Calculated properties

## hexagonal LaPd5 in P6/mmm, no. 191, (11-21) slab
PBEsol results
work function: 4.44 eV

## SrThN2 in R-3m
r²SCAN results
volume: 18.3 Å³/atom